Calculated properties

Within r2SCAN+rVV10, a surface Al atom (bonded to 6 Ni and 3 Al, and to Cl of the adsorbate; 0.1 Å above the adsorbate-free surface's top heavy atom) beside intact adsorbed WOCl4 on clean NiAl(110) slab (coverage 1.08 × 10¹⁴ cm⁻²) (remark: partly dissociated, with a bond stretched by over 18%) is found to have a smallest bonded Al–Ni distance of 2.49 Å, a maximum Al–Ni bond length of 2.63 Å, a lower end of the Al–Al bond-length range of 2.88 Å, a maximum Al–Al bond length of 3.01 Å and an Al–Cl bond length to the adsorbate of 2.40 Å.